Calculated properties

compound	symmetry	method	bulk modulus [GPa]
K2Bi8Se13	C2/m	r2SCAN+rVV10	34
Hf2ZrN4	Pnma	DFT-r2SCAN	196
Ta5W3	P4/mmm	DFT-r2SCAN	239
Hg2Ge2AsP3	C2	r2SCAN+rVV10	74
ordered Bi2Te1.5Se1.5	R3m	r2SCAN+rVV10	31
Zn3Ti2O7	Cmc2_1	DFT-r2SCAN	171
NaSb3O4Cl2	Amm2	r2SCAN+rVV10	63
LaPd4Sn12	Im-3	DFT-r2SCAN	80